Simulation summary

According to r²SCAN, InTi4Se8 (space group F-43m) has a zz component of the In electric-field-gradient tensor in its principal axis system of 0.00 ×10²¹ V/m², a zz component of the Ti electric-field-gradient tensor in its principal axis system of 1.42 ×10²¹ V/m², an electric field gradient asymmetry η at the titanium nucleus of 0.03, a Ti quadrupolar coupling magnitude of 8.51 MHz and a highest nuclear quadrupole resonance frequency of titanium of 1.82 MHz.

At the r²SCAN level, Zr5TiRh6 (space group C2/m) shows an interband imaginary permittivity ε″ at 3 eV of 16 and an interband imaginary permittivity ε″ at 5 eV of 13.